compound	symmetry	case	theory	remark	result
gaseous GeMe2Br	-	name: bromodimethylgermanium	ωB97M-V//ωB97X-D3(BJ)	not checked against measurements	vertical IP 7.90 eV; adiabatic ionization potential 6.85 eV; vertical electron affinity EA_v 1.28 eV; adiabatic electron affinity 2.14 eV; anion VDE 2.72 eV
Mo(100) + 20.2 Cl/nm² (adsorbed on the bare surface)	-	removal of one surface atom as MoCl5(g), lateral cell area of 0.79 nm²	RPBE//r2SCAN+rVV10	not checked against measurements; a rebuilt layer, which a real surface needn't reach; an upper bound; its electronic state is in doubt; r2SCAN+rVV10's magnetism here may be an artefact	ΔE_removal at the most favorable site found, with any ligands drawn from the surface 0.91 eV
a-InGaZnO4 (cooling rate 270 K/ps)	-	O atom (bonded to 3 In and 1 Ga; 3.13 Å from the defect) at an O vacancy holding two H (charge 0; as two H on metals; the missing O was bonded to 2 In, 1 Ga and 1 Zn; nearest metals Ga at 1.8 Å, In at 2.2 Å, In at 2.3 Å, Zn at 2.3 Å and In at 3.6 Å)	LAK on r2SCAN geometries	such values missed their lab check; a learned potential made the glass	¹⁷O C_Q 1.91 MHz
amorphous In2O3	-	O atom (bonded to 4 In; 3.07 Å from the defect) at an O vacancy holding one H (charge -1; as H on metal; the missing O was bonded to 3 In; nearest metals In at 1.4 Å, In at 1.9 Å, In at 2.3 Å, In at 3.1 Å and In at 3.8 Å)	r²SCAN	such values missed their lab check; a learned potential made the glass; metals trap two of the electrons, and in HSE06 such forms are almost never as stable as charge +1	¹⁷O C_Q 2.88 MHz; ηQ 0.05
wurtzite aluminum nitride	-	Ca_Al defect, M_tot = 1 μ_B at q = 0, M_tot = 0 μ_B at q = -1	r²SCAN	such energies were too low in their lab check	vertical emission energy for recombination of a conduction band electron with the defect in charge state 0 3.66 eV; vertical defect-to-conduction-band transition energy, initial charge -1 4.71 eV; vertical luminescence energy for valence-band hole capture, initial defect charge -1 0.20 eV; Franck-Condon photoionization energy for hole release from charge 0 1.25 eV
interstitial H atom in the vicinity of the a-HfO2/a-In3GaZn2O8 interface	-	site in a-HfO2 at 1.7 Å from interface no. 1, bound to 1 O in the +1 state and to 1 In plus 1 Zn in the -1 state	HSE06	one site in one model; shallow levels aren't counted	charge state stable throughout the band gap of amorphous In3GaZn2O8 1 e
cubic scandium trialuminide (Al3Sc)	Pm-3m, #221	free-standing 0.61 nm thick (100) film, 3 atomic layers thick, Al-terminated top and bottom, top side covered with 6 ordered F adatoms per nm², current in the [010] direction at 300 K	RPBE on rescaled r2SCAN geometries	not checked against measurements	ballistic conductance normalised to width 5.35 G₀/nm; G_ballistic/A 0.668 ×10¹⁵ S/m²; Sharvin conductance per unit area relative to the bulk value 1.16; (σ/τ)/(σ/τ)_bulk at equal constant τ 0.878; fraction of the adsorbate-free film's ballistic conductance along the same lattice direction 0.944
OH-terminated α-quartz SiO2(0001) with 9.7 geminal OH groups per nm²	-	ordered monolayer of the aminosilane C6H17NSi (O-H* + R-SiMe2(NMe2) → O-SiMe2R* + HNMe2, R = ethyl), coverage 3.25 molecules nm⁻², 2 per surface cell	rev-vdW-DF2	-	mean count of surface attachment bonds 1 per molecule; mean d(Si_mol–O_surf) 1.69 Å